DFT results

With DD-r2SCAN, we obtain for Pb replacing Zn in zinc-blende ZnSe in F-43m (in its lowest form at each charge) (remark: not checked against measurements) an isotropic elastic dipole in charge state +2 with the Fermi level at the VBM (positive for lattice expansion) of 10.3 eV.